Computed values

* La2RhAu3Zn4 (P-4m2), neutral Rh-on-Au antisite (4-fold site), 30-atom cell: HISS DOS near EF (about ±0.4 eV) 0.433 states/eV per atom
* FePdNi (P-6m2): HSE DOS near EF (about ±0.4 eV) 0.328 states/eV per atom, spin polarization P close to the Fermi level -37.40 %, largest atomic spin magnetic moment 3.425 μ_B
* NiAs-type aluminum arsenide: r2SCAN+SOC DOS near EF (about ±0.4 eV) 0.189 states/eV per atom
* monoclinic Hf3Zr4N7 (#12), neutral V_Hf defect (site 2 of 2), 42-atom simulation cell: r²SCAN DOS near EF (about ±0.4 eV) 0.280 states/eV per atom